Calculated properties

Compound; Case; Method; Remark; Result
amorphous phase of InGaZnO₄; reaction Zn-O + H2 → Zn-H + H-O of one molecule with one Zn-O bond, at one 2.05 Å bond picked as typical, with the attacked Zn bonded to 5 O, and the leaving O to 2 In and 2 Zn at angles of 94°, 101° and 118° to the bond; r2SCAN+rVV10; "this method missed its lab check on reaction energies; a learned potential made the glass; other bonds change too; the search is unsure in glasses with a metal; reducing the cations instead may be far more favourable"; overall reaction energy from the free gas molecule and guest-free glass to the product (negative if downhill) 1.24 eV
amorphous oxide of Ga and Zn in the atomic ratio 1:2; Zn atom (bonded to 4 O at 1.94 to 2.02 Å), defect-free, quenched sample 4; r2SCAN with semicore states; "such values missed their lab check; a learned potential made the glass; the sign means little, as η is near 1"; ⁶⁷Zn quadrupolar coupling constant C_Q 15.9 MHz
In-Ga-Zn oxide (amorphous, 1:2:1 metal atomic ratio); "O atom (bonded to 2 Ga and 1 Zn; 3.33 Å from the defect) at interstitial H (charge -1; as H on metal; nearest metals In at 1.7 Å, Ga at 1.8 Å, Ga at 2.5 Å, Zn at 3.1 Å and Ga at 3.4 Å)"; HSE06 on r2SCAN geometries; "such values missed their lab check; a learned potential made the glass; usually not the lowest form at this charge; includes a lasting rearrangement of the glass"; ¹⁷O QCC (C_Q) 5.93 MHz
In-Ga-Zn oxide (amorphous, 3:2:1 metal atomic ratio); "In atom (bonded to 4 O and 1 H; to 5 O without the defect; 1.86 Å from the defect) at interstitial H (charge -1; as H on metal; nearest metals Zn at 1.7 Å, In at 1.8 Å, In at 2.6 Å, In at 3.3 Å and Ga at 3.7 Å)"; r²SCAN; "such values missed their lab check, which had only other elements; a learned potential made the glass; usually not the lowest form at this charge"; "¹¹⁵In NQCC (C_Q) -149 MHz; asymmetry ηQ of the quadrupole coupling tensor 0.11"
gaseous NbF5(NMe3)⁺; doublet, in loosely held pieces, cation of: pentafluoro(trimethylamine)niobium; ωB97X-D3(BJ); -; "stockholder (Hirshfeld) charge on Nb 1.18 e; lowest F Hirshfeld atomic charge -0.28 e; most positive Hirshfeld charge on a single F atom -0.20 e; Hirshfeld spin on Nb 0.00; Hirshfeld ρs per F atom 0.00"
C on N's site with added H near the interface of Al2O3 on GaN(0001); 1.5 Å into the GaN from interface 1, the Ga face, (0001), of GaN against Al2O3; r²SCAN; "one site in one model; its depth differs with its charge; not checked against measurements"; "ΔEb (positive if bound) with respect to H_i 5.1 Å deep in the GaN, EF at midgap(GaN) 1.57 eV; Eb (positive = bound) vs. H_i at 5.1 Å depth in GaN, EF = E_CBM of GaN 1.35 eV"
gas-phase reaction Hf(CH3O)(MeCp)2(CH3) + cyclo[CH2SiH2CH2SiH2] → Hf(CH2SiH2CH2SiH2(cyclo[CHCHCHCHC(CH3)]))(CH3O)(MeCp)(CH3); "second reactant: a molecular model of a carbosilane ring of two Si; surface modeled: a low-k organosilicate"; PW6B95-D3(BJ)//ωB97X-D3(BJ); not checked against measurements; H(products) − H(reactants) at 298 K 53.2 kJ/mol
In-Ga-Zn oxide (amorphous, 4:1:1 metal atomic ratio); "O atom (bonded to 2 In and 1 Ga; 3.68 Å from the defect) at an O vacancy holding one H (charge -1; as H on metal; the missing O was bonded to 2 In, 1 Ga and 1 Zn; nearest metals Zn at 2.0 Å, In at 2.2 Å, In at 2.3 Å, Ga at 2.5 Å and Ga at 3.3 Å)"; r²SCAN; "such values missed their lab check; a learned potential made the glass; it may ionize in a larger cell; metals trap two of the electrons, and in HSE06 such forms are almost never as stable as charge +1"; "¹⁷O QCC (C_Q) 4.53 MHz; asymmetry ηQ of the quadrupole coupling tensor 0.41"